DFT results

OFR2 run on rhombohedral MgNi3F8 in No. 166, atomically thin sheet, 2 layers thick finished: computed energy gap = 2.28 eV
DFT-LDA run on KNaCu2Te2 in P-3m1, (11-20) surface, 8.8 Å film finished: computed energy gap = 1.49 eV